Calculated properties

Task: estimate the r2SCAN result for N on C's site next to P on C's site in 4H-SiC (P63mc) (4H polytype, charge 0, on the C site with 4 Si at 1.89 Å and the C site with 4 Si at 1.88 to 1.90 Å) (remark: such values missed their lab check).
Answer: C 1s E_B(defective) − E_B(pristine) in the initial-state picture for an atom 5.6 Å from the defect centre -0.21 eV

Task: estimate the r2SCAN result for hafnium on a lattice site (HfC) in cubic diamond (carbon) (charge 0) (remark: such values missed their lab check).
Answer: mean initial-state C 1s binding energy shift of 3 atoms at 1.9 Å from the defect centre, relative to the pristine crystal -2.04 eV, C 1s E_B(defective) − E_B(pristine) in the initial-state picture for an atom 2.1 Å from the defect centre -1.95 eV, mean initial-state C 1s binding energy shift of 3 atoms at 2.3 Å from the defect centre, relative to the pristine crystal 0.62 eV, mean initial-state C 1s binding energy shift of 3 atoms at 2.6 Å from the defect centre, relative to the pristine crystal 0.68 eV and mean initial-state C 1s binding energy shift of 5 atoms at 2.7 Å from the defect centre, relative to the pristine crystal -0.02 eV